{"compound": "InGaZnO₄ in the amorphous state", "system": "O atom (of a hydroxyl; neighbours Ga at 1.91 Å (which has 5 O), In at 2.27 Å (6 O), In at 2.57 Å (6 O); H at 0.982 Å; 0.98 Å from the defect) at interstitial H (charge +1; as a hydroxyl; nearest metals Ga at 2.4 Å, In at 2.5 Å, In at 2.7 Å, In at 2.9 Å and In at 3.0 Å), convolved with a 1 eV broadening function, energies calibrated on the observed peak of ZnO", "method": "LAK with a full core hole on r2SCAN geometries", "remark": "not checked against measurements; a learned potential made the glass", "O K-edge absorption cross section at the 1st of 4 peaks [Mb]": 1.07, "σ_abs at O K-edge peak 2 of 4 [Mb]": 1.02, "photoabsorption cross-section σ at the 3rd of 4 O K-edge peaks [Mb]": 0.62, "O K-edge XAS peak cross-section (peak 4 of 4) [Mb]": 0.61}